Calculated properties

With rev-vdW-DF2, we obtain for the CH3CH2OH adsorbate on the Ir(111) slab with a pre-existing adlayer of 1.9 Cp rings/nm² (supercell area of 1.61 nm²) (remark: this method missed its lab check on clean surfaces; the layer has a lower arrangement that the search missed) an adsorption energy (negative values indicate binding) of -0.68 eV.
Calculations on Zn(C2H5)2 adsorbed on Rh(111) precovered with hexafluoroacetylacetonate at 1.3 per nm² (1.57 nm² cell, hfac: hexafluoroacetylacetonate) with RPBE//rev-vdW-DF2 (remark: the same calculation in rev-vdW-DF2 missed its lab check on clean surfaces; an adsorbed state may be short-lived; it may split as it lands) yield an adsorption energy (negative values indicate binding) of 0.45 eV.
Calculations on Ru(PhEt)(chd) adsorbed on Ru(0001) precovered with 7.5 CO per nm² (1.59 nm² cell, PhEt: ethylbenzene, chd: 1,3-cyclohexadiene) with RPBE//rev-vdW-DF2 (remark: the same calculation in rev-vdW-DF2 missed its lab check on clean surfaces) yield an adsorption energy (negative values indicate binding) of 1.87 eV and an adsorption energy relative to that on the clean surface (positive = destabilized) of 1.48 eV.
With r²SCAN+rVV10, we obtain for CF2 adsorbed on GaN(10-10) with one NH2 on each top Ga and one H on each top N (molecular adsorbate, areal density 1.01 nm⁻²) (remark: not checked against measurements; at best metastable, as a reacted form is lower in r2SCAN+rVV10) an E_ads (negative for stable adsorption) of -1.22 eV.